Simulation summary

Task: estimate the r²SCAN result for an O vacancy with added N near the interface of amorphous Al2O3 on amorphous InGa3Zn2O8 (0.4 Å into the amorphous Al2O3 from interface 2) (remark: one site in one model; shallow levels aren't counted; includes a wider rearrangement of the stack).
Answer: stable charge state q at EF = EV (amorphous InGa3Zn2O8) 4 e and defect charge state with the Fermi level at the conduction band edge of amorphous InGa3Zn2O8 -1 e

Task: estimate the r2SCAN-D4//PBE0-D3(BJ) result for the gas-phase reaction Al(CH2CHCH2)(CH3)2 → AlH(CH3)2 + CH2CCH2 (remark: the same calculation in ωB97M-V missed its lab check).
Answer: enthalpy of reaction at 298 K 180.9 kJ mol⁻¹